{"formula": "Cd1 Cs2 O4 Zr1", "sg": "I4̄", "xc": "optB86b-vdW", "remark": "doubtful", "hole effective mass (harmonic mean over directions) [m0]": 2.953}
{"formula": "Ti3TaIr2", "sg": "Cmmm", "xc": "BLYP", "remark": "doubtful: it includes the strain energy of another functional's geometry", "heat of formation [eV per atom]": -0.67}
{"formula": "Ag1 Al1 B4", "sg": "P6/mmm", "xc": "DFT-PBEsol", "remark": "doubtful: the cell is unstable against strain in DFT", "elastic tensor component C11 [GPa]": 487.1, "elastic tensor component C12 [GPa]": 108.2, "elastic tensor component C13 [GPa]": 54.14, "elastic tensor component C33 [GPa]": 285.1, "elastic tensor component C44 [GPa]": -80.12}
{"formula": "B1 Ga3 P4", "sg": "P4̄m2", "case": "+2.25% biaxial strain in the (001) plane, other dimensions held", "xc": "DFT-PBEsol", "remark": "without LO-TO splitting", "top zone-centre optical mode [cm⁻¹]": 612}
{"formula": "delafossite copper gallium oxide", "sg": "R3̄m", "xc": "DFT-PBEsol", "lattice parameter a [Å]": 2.967, "lattice constant c [Å]": 17.13, "ρ_calc [g/cm^3]": 6.304, "avg. NN distance rNN [Å]": 1.879, "lab value": "a = 2.977, c = 17.171 Å (delafossite), density = 6.034 g/cm³ (X-ray)"}
{"formula": "MnHgSeTe", "sg": "P3m1", "xc": "r2SCAN+SOC", "remark": "not the ground state", "computed band gap [eV]": 0.00}
{"formula": "Mo1 Ti3", "sg": "Immm", "xc": "DFT-r2SCAN", "volume [Å³/atom]": 16.6}
{"formula": "Bi1 Ge1 I1 O2", "sg": "I4mm", "xc": "DFT-r2SCAN", "volume [Å³/atom]": 20.7}